r2SCAN run on CsP2O4N (Cm) finished: net magnetic moment = 0.00 μB per atom
r2SCAN run on NiFeB (Fmmm) finished: net magnetic moment = 0.84 μB per atom
PBE run on TlZnLa (P6_3mc) finished: net magnetic moment = 0.00 μB per atom
PBEsol run on Cs3As7 (P2_1/m) finished: net magnetic moment = 0.00 μB per atom